crystal & symmetry & theory & result \\
\hline
BaCaTiO$_4$ & Cmcm, #63 & r²SCAN & E$_{form}$ -3.30 eV/atom \\
Mg$_3$Au$_2$In$_3$ & Pn-3m, #224 & r²SCAN & magnetization M 0.00 μB per atom \\
YO(OH) & P2$_1$3, #198 & PBE & volume per atom 11.2 Å^3/atom \\
RbLuF$_4$ & R-3m, #166 & r²SCAN & calculated density 5.63 g/cm³; signed distance to the hull of all other phases (positive above) 45 meV per atom; cohesive energy 5.31 eV/atom \\
V2Re3Ru2Al3 & P4/mmm & r²SCAN & modulus of elasticity in shear 132 GPa; tensile modulus 337 GPa \\
YAcS$_3$ & Pnma, #62 & r²SCAN & calculated density 5.43 g/cm³; signed distance to the hull of all other phases (positive above) 16 meV per atom; cohesive energy 5.78 eV/atom \\
Sr$_2$CoAl$_6$ & Fm-3m, #225 & PBE & volume per atom 20.3 Å^3/atom \\
MnFePt2 & P4/mmm & r²SCAN & E$_{form}$ -0.54 eV/atom \\